Calculations on ordered Cs0.75Na0.25Te (Immm) with r²SCAN+rVV10 yield a mass density of 4.03 g/cm3, a formation energy with respect to competing phases of 77 meV atom⁻¹ and a cohesive energy (E_coh) of 2.66 eV/atom.

Calculations on CdCu2SiTe2Se2 (Fmm2) with r²SCAN+rVV10 yield a mass density of 5.70 g/cm3, a formation energy with respect to competing phases of 31 meV atom⁻¹ and a cohesive energy (E_coh) of 3.40 eV/atom.

With r2SCAN meta-GGA, we obtain for MoPrO4 (C2/c) a mass density of 6.18 g/cm3 and a formation energy with respect to competing phases of 17 meV atom⁻¹.

Calculations on YMn6Sn6 (P6/mmm) with r2SCAN meta-GGA yield a mass density of 7.28 g/cm3, a formation energy with respect to competing phases of 3 meV atom⁻¹, a cohesive energy (E_coh) of 3.48 eV/atom and a density of states at the Fermi energy of 0.58 per eV per atom.

With r²SCAN+rVV10, we obtain for CdLa3O (Imma) a mass density of 7.00 g/cm3, a formation energy with respect to competing phases of -34 meV atom⁻¹, a cohesive energy (E_coh) of 4.82 eV/atom and a density of states at the Fermi energy of 0.59 per eV per atom.

Calculations on Sr8Mn15CdSb16 (Cm) with r²SCAN+rVV10 yield a mass density of 5.32 g/cm3, a formation energy with respect to competing phases of 2 meV atom⁻¹ and a cohesive energy (E_coh) of 3.50 eV/atom.

Calculations on Ni2Zr2Si3 (Cmcm) with r2SCAN meta-GGA yield a mass density of 6.22 g/cm3, a formation energy with respect to competing phases of 47 meV atom⁻¹, a cohesive energy (E_coh) of 5.78 eV/atom and a density of states at the Fermi energy of 0.36 per eV per atom.

With r2SCAN meta-GGA, we obtain for NbTiBiO6 (Pna21) a mass density of 6.67 g/cm3, a formation energy with respect to competing phases of 12 meV atom⁻¹ and a cohesive energy (E_coh) of 6.02 eV/atom.

Calculations on AlCoSc (Cmcm) with r2SCAN meta-GGA yield a mass density of 4.67 g/cm3, a formation energy with respect to competing phases of 21 meV atom⁻¹, a cohesive energy (E_coh) of 4.57 eV/atom and a density of states at the Fermi energy of 0.53 per eV per atom.

Calculations on Y2SnSe (I41/amd) with r2SCAN meta-GGA yield a mass density of 5.70 g/cm3, a formation energy with respect to competing phases of -4 meV atom⁻¹, a cohesive energy (E_coh) of 4.99 eV/atom and a density of states at the Fermi energy of 0.16 per eV per atom.

Calculations on FeSb3O6 (Cmc21) with r²SCAN+U yield a mass density of 5.28 g/cm3 and a formation energy with respect to competing phases of 163 meV atom⁻¹.

With r²SCAN+rVV10, we obtain for Cu4Zn3Ga2 (P4/mmm) a mass density of 8.22 g/cm3, a formation energy with respect to competing phases of 23 meV atom⁻¹, a cohesive energy (E_coh) of 3.17 eV/atom and a density of states at the Fermi energy of 0.23 per eV per atom.

Calculations on PtNb2 (P42/mnm) with r2SCAN meta-GGA yield a mass density of 12.41 g/cm3, a formation energy with respect to competing phases of 4 meV atom⁻¹, a cohesive energy (E_coh) of 6.69 eV/atom and a density of states at the Fermi energy of 0.93 per eV per atom.

With r2SCAN meta-GGA, we obtain for Rh3Ni3Ta2 (Pmmm) a mass density of 13.24 g/cm3, a formation energy with respect to competing phases of 5 meV atom⁻¹, a cohesive energy (E_coh) of 6.24 eV/atom and a density of states at the Fermi energy of 0.51 per eV per atom.

Calculations on Tm4GaS3 (I4/mmm) with r²SCAN+rVV10 yield a mass density of 8.41 g/cm3, a formation energy with respect to competing phases of -8 meV atom⁻¹ and a density of states at the Fermi energy of 0.21 per eV per atom.

Calculations on Zr4NaS8 (R-3m) with r2SCAN meta-GGA yield a mass density of 3.37 g/cm3, a formation energy with respect to competing phases of -6 meV atom⁻¹, a cohesive energy (E_coh) of 5.44 eV/atom and a density of states at the Fermi energy of 0.38 per eV per atom.